[GGA-PBE] beryllium boride (BeB₂) (#194): G = 184 GPa, Young modulus = 433 GPa; vs measured: BeB2 (phase not stated): shear modulus = 154 GPa (ceramic, contains small amount of Be2B, density 2.25 g/cm3)
[r²SCAN] KEu2BiO (P4/mmm): enthalpy of formation = -1.6 eV atom⁻¹
[AFQMC on cohesion (with the RPA's size correction)] NaSbBr₆ (#146): E_coh (AFQMC) = 2.35 eV atom⁻¹, correlation share of E_coh = 53 %
[r²SCAN] rubidium silver fluoride (RbAgF₂) (#140): crystallographic density Dx = 5.11 g cm⁻³, cohesive energy per atom = 3.35 eV atom⁻¹
[HSEsol] strontium calcium sulfide (SrCaS₂) (#123): enthalpy of formation = -2.3 eV atom⁻¹
[r2SCAN+U] grattarolaite (Fe₃O₃(PO₄)) (#160): enthalpy of formation = -2.0 eV atom⁻¹
[r2SCAN+U] calcium manganese fluoride (Ca₇Mn₃F₂₀) (#166): atomic volume = 13 Å³ per atom
[the RPA on formation and cohesion (on PBEsol's orbitals)] CaCuN (P42/mmc): RPA formation energy = -0.55 eV atom⁻¹, RPA cohesive energy = 3.73 eV atom⁻¹
[GGA-PBE] cesium vanadium oxide (Cs₃VO₄) (#121): theoretical minimum direct band gap = 3.47 eV
[PBEsol+DMFT at 600 K with U = 8 eV and a fixed double counting] cobalt vanadium oxide (CoV₂O₄) (#227), u: 8.0, double counting: fixed, kelvin: 600: relative DMFT spectral weight of the magnetic ions at the poorer gap edge (taken as 0 for no gap or a gap set by a wide band) = 82 %
[GGA-PBE] chromium fluoride (CrF₃) (#194): net spin moment = 0.0 μB per atom
[GGA-PBE] NaAu (Fm-3m): net spin moment = 0.0 μB per atom